First-principles data

AlIn<sub>4</sub>Mg<sub>3</sub> [I4/mmm] / r2SCAN / σ<sub>abs</sub>/V for a small spherical nanoparticle in water at λ = 400–700 nm 4.4 μm²/μm³ / σ<sub>abs</sub>/V for a small spherical nanoparticle in water at λ = 700–1350 nm 1.4 μm²/μm³
ZrLa<sub>3</sub>N<sub>4</sub> [Cmmm] / r2SCAN / σ<sub>abs</sub>/V for a small spherical nanoparticle in water at λ = 400–700 nm 9.9 μm²/μm³ / σ<sub>abs</sub>/V for a small spherical nanoparticle in water at λ = 700–1350 nm 20 μm²/μm³